First-principles data

| Crystal | System | Theory | Remark | Initial-state chemical shift of the Si 2p binding energy with respect to the defect-free host, averaged over 3 atoms located 3.0 Å from the center of the defect [eV] | Initial-state chemical shift of the Si 2p binding energy with respect to the defect-free host, averaged over 3 atoms located 3.1 Å from the center of the defect [eV] | Initial-state chemical shift of the Si 2p binding energy with respect to the defect-free host, averaged over 4 atoms located 4.0 Å from the center of the defect [eV] | Initial-state chemical shift of the Si 2p binding energy with respect to the defect-free host, averaged over 3 atoms located 4.8 Å from the center of the defect [eV] | Initial-state chemical shift of the Si 2p binding energy with respect to the defect-free host, averaged over 3 atoms located 4.9 Å from the center of the defect [eV] |
|---|---|---|---|---|---|---|---|---|
| diamond cubic elemental silicon | substitutional S paired with substitutional Ge, in the q = +2 charge state | DFT-r2SCAN | such values missed their lab check; one k-point can split like atoms by about 0.3 eV; the frozen core may make Si's shifts 10 to 20% too large | 0.71 | 1.57 | 0.64 | 0.49 | 0.60 |